compound	space group	case	functional	remark	result
Li₁₀CoSn₃O₁₂	C2	-	PBE+U	-	formation energy -2.1 eV atom⁻¹
Sr₂MgWO₆	Fm3̄m	(001) plane strained biaxially by +1.2%	PBEsol	-	elastic strain energy 2.722 meV per atom; average in-plane normal stress (+ tensile, − compressive) 3.296 GPa
Ti₄ZnSnN₂	P6̄m2	(0001) plane strained biaxially by -0.5%	LDA	-	theoretical band gap Eg 0.0 eV
ordered Sn₀.₅Ge₀.₅	P6₃mc	-1.6% axial strain in the [112̄0] direction	GFN1-xTB (tight binding)	without LO-TO splitting	ω_max(Γ) 239 cm^-1